Computed values

With DFT-r2SCAN, we obtain for orthorhombic HoCoNi<sub>2</sub>Be<sub>2</sub> in Cmmm (remark: 4f moments left out) a net magnetization of 0.0 Bohr magnetons per atom.
Calculations on Pna21 BeSiN2(100) on C2/m Ga2O3(100) with r2SCAN+rVV10 yield a work of separation per unit area of 1.63 J/m2, a smallest cross-interface atomic separation of 1.70 Å and an interfacial dipole shift of 0.681 eV.